Calculated properties

hexagonal ScAuAl (space group No. 190), +0.8% biaxial strain in the (10-10) plane
functional: r2SCAN
remark: doubtful: the k-mesh, or the interpolation on it, may be too coarse
energy relative to the unstrained cell: 1.336 meV/atom

zinc-blende SiGe, -3.6% uniaxial strain along [001], other dimensions held
functional: LDA
energy relative to the unstrained cell: 12.46 meV/atom
uniaxial stress, positive in tension: -5.298 GPa

orthorhombic Ni2In (space group No. 62), +1% uniaxial strain along [001]
functional: PET-MAD-S 1.6 (machine-learned potential)
energy relative to the unstrained cell: 0.638 meV/atom
uniaxial stress, positive in tension: 1.488 GPa

trigonal PtSSe (space group No. 156), +1% uniaxial strain along [11-20]
functional: r²SCAN+D3(BJ)
energy relative to the unstrained cell: 0.886 meV/atom
uniaxial stress, positive in tension: 1.435 GPa

NbWCN (space group Pm), -1.5% biaxial strain in the (001) plane, other dimensions held
functional: r2SCAN
remark: doubtful
energy relative to the unstrained cell: 9.416 meV/atom

delafossite AgGaO2 (space group No. 166), +0.8% uniaxial strain along [0001]
functional: CHGNet 0.3.0 (machine-learned potential)
energy relative to the unstrained cell: 0.638 meV/atom
uniaxial stress, positive in tension: 2.012 GPa

Cr3Si-type Nb3Sb, -2% uniaxial strain along [001]
functional: PET-OMat-S (machine-learned potential)
energy relative to the unstrained cell: 3.986 meV/atom
uniaxial stress, positive in tension: -3.763 GPa

monoclinic BiSeI (space group No. 11), -1% biaxial strain in the (100) plane
functional: rev-vdW-DF2
energy relative to the unstrained cell: 0.898 meV/atom
mean in-plane stress, positive in tension: -0.398 GPa

tetragonal K2UO4 (space group No. 139), +3% biaxial strain in the (100) plane
functional: MACE-MPA-0 (machine-learned potential)
energy relative to the unstrained cell: 11.76 meV/atom
mean in-plane stress, positive in tension: 3.088 GPa

Pd8SeS (space group P-4), -1.6% uniaxial strain along [100]
functional: SevenNet-l3i5 (machine-learned potential)
energy relative to the unstrained cell: 1.303 meV/atom
uniaxial stress, positive in tension: -1.648 GPa

triclinic C14H16Cl2N2O6 (space group No. 2), +2.4% biaxial strain in the (100) plane
functional: rVV10
energy relative to the unstrained cell: 0.703 meV/atom
mean in-plane stress, positive in tension: 0.491 GPa

L10 AuCu (space group No. 123), -3% biaxial strain in the (100) plane
functional: EAM (force field)
energy relative to the unstrained cell: 21.78 meV/atom
mean in-plane stress, positive in tension: -7.802 GPa

C15 NbCo2, -3.6% uniaxial strain along [111]
functional: PBEsol
energy relative to the unstrained cell: 20.64 meV/atom
uniaxial stress, positive in tension: -15.12 GPa

Cd2Mg3S3Se2 (space group Imm2), -0.8% biaxial strain in the (010) plane
functional: PET-MAD-S 1.6+D3(BJ) (machine-learned potential)
energy relative to the unstrained cell: 0.830 meV/atom
mean in-plane stress, positive in tension: -0.678 GPa

orthorhombic CuAgC4N6 (space group No. 38), +1% biaxial strain in the (001) plane
functional: PET-OMat-S (machine-learned potential)
remark: doubtful: it relaxed to a cell whose proportions differ from the given one's by over 8%
energy relative to the unstrained cell: 0.292 meV/atom
mean in-plane stress, positive in tension: 0.229 GPa

rhombohedral Sb, +1.5% shear strain between [11-20] and [0001]
functional: rev-vdW-DF2
energy relative to the unstrained cell: 0.676 meV/atom
shear stress: 0.478 GPa

orthorhombic ZrSi2 (space group No. 63), +1% biaxial strain in the (010) plane
functional: PET-MAD-S 1.6 (machine-learned potential)
energy relative to the unstrained cell: 2.763 meV/atom
mean in-plane stress, positive in tension: 2.584 GPa

Fe7Pt (space group Cmmm), +2% biaxial strain in the (010) plane
functional: MEAM (force field)
remark: doubtful: it relaxed to a cell whose proportions differ from the given one's by over 8%
energy relative to the unstrained cell: 8.618 meV/atom
mean in-plane stress, positive in tension: 5.360 GPa

rhombohedral Ti3VCrN5 (space group No. 160), +1% biaxial strain in the (0001) plane
functional: PET-OMat-S (machine-learned potential)
energy relative to the unstrained cell: 2.711 meV/atom
mean in-plane stress, positive in tension: 4.625 GPa

okayamalite (Ca2B2SiO7), -1% uniaxial strain along [100]
functional: r2SCAN
energy relative to the unstrained cell: 0.957 meV/atom
uniaxial stress, positive in tension: -2.704 GPa

monoclinic Sc3S4 (space group No. 12), -2.25% biaxial strain in the (010) plane
functional: PET-OMat-S (machine-learned potential)
energy relative to the unstrained cell: 9.633 meV/atom
mean in-plane stress, positive in tension: -3.508 GPa

tetragonal CuSnSb2 (space group No. 122), +1.5% biaxial strain in the (001) plane
functional: SevenNet-l3i5 (machine-learned potential)
energy relative to the unstrained cell: 1.502 meV/atom
mean in-plane stress, positive in tension: 0.535 GPa

monoclinic Ga2S3 (space group No. 9), +3.38% shear strain between [001] and [010]
functional: r2SCAN
energy relative to the unstrained cell: 2.227 meV/atom
shear stress: 0.961 GPa

monoclinic Ti2P2O9 (space group No. 14), -0.8% uniaxial strain along [010]
functional: MACE-MPA-0 (machine-learned potential)
energy relative to the unstrained cell: 0.210 meV/atom
uniaxial stress, positive in tension: -0.526 GPa